First-principles data

We ran transition-state theory on optB88-vdW//r2SCAN+rVV10 on the reaction [C4H9S]* + MoCl5 → Cl* + [C4H9S]MoCl4 at a full inhibitor layer of butanethiol (bound by BuSH → C4H9S* + ½ H2; 5.9 per nm²) on clean Cu(100) (1.01 nm² supercell, gas pressure 10 Pa) (remark: not checked against measurements; a lower path may exist; an inhibitor lifts off the surface, over an unknown barrier; each molecule is taken to wait as the bound ion; from a constrained structure, not a true saddle; includes a rearrangement of the surface; other bonds change too; the adsorbed precursor is ionized, so this holds only at about one per cell; the top may be a constrained point on the way into the layer; with estimated vibrations) and found that its log10(net TOF / s⁻¹) at 250 °C, without competing reactions is -9.5, its log10(net TOF / s⁻¹) at 400 °C, without competing reactions is -7.6 and its log10(net TOF / s⁻¹) at 550 °C, without competing reactions is -6.3.

When the reaction O-H* + HfCp(OMe)3 → O-Hf(C5H5)(OMe)2* + MeOH (HfCp(OMe)3 = (cyclopentadienyl)trimethoxohafnium) at a full inhibitor layer of bis(dimethylamino)dimethylsilane (bound by SiMe2(NMe2)2 + H* → SiC4H12N* + C2H7N; 1.7 per nm²) on a-HfO2 slab with 6.7 surface OH per nm² (1.19 nm² supercell, gas pressure 10 Pa) is calculated with transition-state theory on r2SCAN+rVV10 (remark: not checked against measurements; from a constrained structure, not a true saddle; includes a rearrangement of the surface; one patch of a glass that a learned potential made; the top may be a constrained point on the way into the layer; with estimated vibrations), the log10(net TOF / s⁻¹) at 150 °C, without competing reactions is -6.5, the log10(net TOF / s⁻¹) at 250 °C, without competing reactions is -6.5 and the log10(net TOF / s⁻¹) at 350 °C, without competing reactions is -6.5.

We ran transition-state theory on r2SCAN+rVV10 on the reaction C6H4N3* + H2 → benzotriazole + H* at a full inhibitor layer of benzotriazole (bound by benzotriazole → C6H4N3* + ½ H2; 5.0 per nm²) on pristine (100) surface of TiN (1.78 nm² supercell, gas pressure 10 Pa) (remark: this method missed its lab check on layers' densities and losses; the loss may only thin the layer) and found that its log10(net TOF / s⁻¹) at 150 °C, without competing reactions is -14.4, its log10(net TOF / s⁻¹) at 250 °C, without competing reactions is -10.0, its log10(net TOF / s⁻¹) at 350 °C, without competing reactions is -7.0 and its log10(net TOF / s⁻¹) at 450 °C, without competing reactions is -4.9.

When the reaction O-H* + MoO2Cl2 → O-MoOCl2(OH)* on hydroxylated rutile SnO2(110), with 4.7 terminal OH and 4.7 bridging OH per nm² (1.29 nm² cell, gas at 10 Pa) is calculated with transition-state theory on rev-vdW-DF2//r2SCAN+rVV10 (remark: this method missed its lab check on sticking probabilities; a lower path may exist; other bonds change too; sensitive to the slab's thickness; the product can fall back, so it assumes a further step that takes 1 s; the product is barely a minimum; with estimated vibrations), the log10(net TOF / s⁻¹) at 150 °C, without competing reactions is -6.5, the log10(net TOF / s⁻¹) at 250 °C, without competing reactions is -7.9, the log10(net TOF / s⁻¹) at 350 °C, without competing reactions is -8.8 and the log10(net TOF / s⁻¹) at 450 °C, without competing reactions is -9.4.